Calculated properties

Task: estimate the MACE-MPA-0 (machine-learned potential) result for TiSn3S5Se3 in R3m.
Answer: G$_{VRH}$ 19.00 GPa, isotropic Young's modulus in the Voigt–Reuss–Hill (VRH) scheme 47.60 GPa, elastic constant C$_{11}$ 65.69 GPa, elastic constant C$_{12}$ 20.42 GPa, elastic constant C$_{13}$ 13.71 GPa and elastic constant C$_{33}$ 62.10 GPa

Q: What does LMBJ give for pyrite-type platinum pernitride?
A: The calculated lowest direct band-gap energy E$_{dir}$ is 2.124 eV.